Task: estimate the PBEsol on r2SCAN+rVV10 geometries result for rutile TiO₂ ((100) film at +3% biaxial strain, space group Pnn2, the ideal rutile cell's axes) (remark: not checked against measurements).
Answer: average Born effective charge of Ti along the a axis 5.90 e, mean Born charge of titanium in the b direction 6.46 e, site-averaged BEC of Ti along c 7.03 e, average Born effective charge of O along the a axis -2.95 e, mean Born charge of oxygen in the b direction -3.23 e and site-averaged BEC of O along c -3.51 e

Task: estimate the PBEsol on r2SCAN+rVV10 geometries result for Sr₄Ti₃O₁₀:La,Al (RP structure, 1 La_Sr and 1 Al_Ti per 2 f.u.) (lowest arrangement found, stress-free, space group C2, the ideal Ruddlesden-Popper cell's axes a ≤ b) (remark: not checked against measurements).
Answer: average Born effective charge of Ti along the a axis 6.80 e, mean Born charge of titanium in the b direction 6.62 e, site-averaged BEC of Ti along c 5.74 e, average Born effective charge of Al along the a axis 3.83 e, mean Born charge of aluminum in the b direction 3.86 e and site-averaged BEC of Al along c 3.54 e

Task: estimate the PBEsol on r2SCAN+rVV10 geometries result for rutile TiO2 with 4 Ce for Ti in 8 formula units (one quasi-random cell, stress-free, space group P1, the ideal rutile cell's axes a ≤ b) (remark: not checked against measurements; the rutile cell is partly reconstructed).
Answer: average Born effective charge of Ti along the a axis 5.26 e, mean Born charge of titanium in the b direction 5.07 e, site-averaged BEC of Ti along c 6.19 e, average Born effective charge of Ce along the a axis 5.27 e, mean Born charge of cerium in the b direction 5.78 e and site-averaged BEC of Ce along c 6.67 e

Task: estimate the PBEsol on r2SCAN+rVV10 geometries result for rutile TiO2 ((100) film strained 50% of the way to the lattice of MoO2, space group Pnnm, the ideal rutile cell's axes) (remark: not checked against measurements).
Answer: average Born effective charge of Ti along the a axis 5.91 e, mean Born charge of titanium in the b direction 6.21 e, site-averaged BEC of Ti along c 7.70 e, average Born effective charge of O along the a axis -2.96 e, mean Born charge of oxygen in the b direction -3.10 e and site-averaged BEC of O along c -3.85 e

Task: estimate the PBEsol on r2SCAN+rVV10 geometries result for a rutile cell of 8 TiO₂ formula units in which tin replaces 1 of the titanium atoms ((001) film at -2% biaxial strain, space group Immm, the ideal rutile cell's axes a ≤ b) (remark: not checked against measurements; functionals give different space groups).
Answer: average Born effective charge of Ti along the a axis 6.34 e, mean Born charge of titanium in the b direction 6.34 e, site-averaged BEC of Ti along c 7.36 e, average Born effective charge of Sn along the a axis 4.78 e, mean Born charge of tin in the b direction 4.78 e and site-averaged BEC of Sn along c 5.24 e

Q: What does PBEsol on r2SCAN+rVV10 geometries give for a (001)-oriented TiO₂/ZrO₂ superlattice in the rutile structure (2 + 2 cation planes per period, relaxed to zero stress, I-4, axes of the ideal rutile cell chosen so that a ≤ b) (remark: not checked against measurements)?
A: The average Born effective charge of Ti along the a axis is 6.06 e, the mean Born charge of titanium in the b direction is 6.06 e, the site-averaged BEC of Ti along c is 6.51 e, the average Born effective charge of Zr along the a axis is 5.58 e, the mean Born charge of zirconium in the b direction is 5.58 e and the site-averaged BEC of Zr along c is 7.24 e.

Q: What does PBEsol on r2SCAN+rVV10 geometries give for Ba-substituted perovskite SrTiO₃ (3 Ba on Sr sites per 4 formula units) (lowest arrangement found, (111) film at +2% biaxial strain, space group Pm, pseudocubic axes a ≤ b ≤ c) (remark: not checked against measurements; for one orientation of the dopants)?
A: The average Born effective charge of Ti along the a axis is 6.01 e, the mean Born charge of titanium in the b direction is 5.92 e, the site-averaged BEC of Ti along c is 5.92 e, the average Born effective charge of O along the a axis is -2.91 e, the mean Born charge of oxygen in the b direction is -2.89 e and the site-averaged BEC of O along c is -2.89 e.

Q: What does PBEsol on r2SCAN+rVV10 geometries give for a rutile cell of 8 TiO₂ formula units in which 1 B and 1 Ta occupy Ti sites (lowest-energy config. found, stress = 0, SG P1, ideal rutile axes, a ≤ b) (remark: not checked against measurements)?
A: The average Born effective charge of Ti along the a axis is 5.53 e, the mean Born charge of titanium in the b direction is 5.79 e, the site-averaged BEC of Ti along c is 6.98 e, the average Born effective charge of Ta along the a axis is 7.40 e, the mean Born charge of tantalum in the b direction is 8.12 e and the site-averaged BEC of Ta along c is 7.61 e.

Q: What does PBEsol on r2SCAN+rVV10 geometries give for a (001)-oriented TiO₂/SiO₂ superlattice in the rutile structure (orthorhombic Amm2, 3:3 cation planes per period, zero-stress geometry, ideal rutile frame with a ≤ b) (remark: not checked against measurements)?
A: The average Born effective charge of Ti along the a axis is 5.61 e, the mean Born charge of titanium in the b direction is 5.61 e, the site-averaged BEC of Ti along c is 5.48 e, the average Born effective charge of Si along the a axis is 4.05 e, the mean Born charge of silicon in the b direction is 4.05 e and the site-averaged BEC of Si along c is 5.34 e.

Q: What does PBEsol on r2SCAN+rVV10 geometries give for a (111) superlattice of perovskite SrTiO3 and SrZrO3 (1 and 1 cation planes in turn, stress-free, space group P21/c, pseudocubic axes a ≤ b ≤ c) (remark: not checked against measurements)?
A: The average Born effective charge of Ti along the a axis is 6.60 e, the mean Born charge of titanium in the b direction is 6.58 e, the site-averaged BEC of Ti along c is 6.58 e, the average Born effective charge of O along the a axis is -3.01 e, the mean Born charge of oxygen in the b direction is -3.02 e and the site-averaged BEC of O along c is -3.02 e.

Q: What does PBEsol on r2SCAN+rVV10 geometries give for rutile-structured TiO₂ with 4 fluorine substituted for oxygen and 1 missing titanium atom per 8 formula units (stress-free C2/m cell, most stable ordering found, in the frame of the ideal rutile cell with a ≤ b) (remark: not checked against measurements)?
A: The average Born effective charge of Ti along the a axis is 5.79 e, the mean Born charge of titanium in the b direction is 5.79 e, the site-averaged BEC of Ti along c is 6.53 e, the average Born effective charge of O along the a axis is -2.90 e, the mean Born charge of oxygen in the b direction is -2.90 e and the site-averaged BEC of O along c is -3.16 e.

Task: estimate the PBEsol on r2SCAN+rVV10 geometries result for Ba-substituted perovskite SrTiO₃ (4 Ba on Sr sites per 8 formula units) (one quasi-random cell, (001) film clamped to the lattice of LaNiO3, space group P42mc, pseudocubic axes a ≤ b) (remark: not checked against measurements; functionals give different forms of the perovskite cell; for one orientation of the dopants).
Answer: average Born effective charge of Ti along the a axis 6.82 e, mean Born charge of titanium in the b direction 6.82 e, site-averaged BEC of Ti along c 4.57 e, average Born effective charge of O along the a axis -3.15 e, mean Born charge of oxygen in the b direction -3.15 e and site-averaged BEC of O along c -2.47 e